KSm2Sb3Se8 [Pnma, #62] was studied in r²SCAN+rVV10, where its ΔE_f equals -1.15 eV atom⁻¹.
CsInSi2S6 [I4/mcm, #140] was studied in r²SCAN+rVV10, where its ΔE_f equals -0.92 eV atom⁻¹.
Li2CaIn [Fm-3m, #225] was studied in r²SCAN+rVV10, where its ΔE_f equals -0.34 eV atom⁻¹.
Na2LiSbSe3 [P213, #198] was studied in DFT (r2SCAN), where its ΔE_f equals -0.98 eV atom⁻¹.
Mg2GeO4 [Imma, #74] was studied in DFT (r2SCAN), where its ΔE_f equals -2.52 eV atom⁻¹.
CrTe [Fm-3m, #225] was studied in DFT (r2SCAN), where its ΔE_f equals -0.36 eV atom⁻¹.
Within r²SCAN+rVV10, Rb2KPtH3 [P4/mmm, #123] is found to have a ΔE_f of -0.32 eV atom⁻¹.
Within DFT (r2SCAN), Cs2NaAsO4 [P21/m] is found to have a ΔE_f of -1.88 eV atom⁻¹.
Al2I3Br3 [Cm, #8] was studied in rev-vdW-DF2, where its ΔE_f equals -0.85 eV atom⁻¹.
Within hybrid DFT (HSE06), SrMgH4 [Cmc21, #36] is found to have a ΔE_f of -0.43 eV atom⁻¹.
Within DFT (r2SCAN), KRu2As2 [I4/mmm, #139] is found to have a ΔE_f of -0.48 eV atom⁻¹.
Within r²SCAN+rVV10, Sn3Te2I2 [R-3m] is found to have a ΔE_f of -0.38 eV atom⁻¹.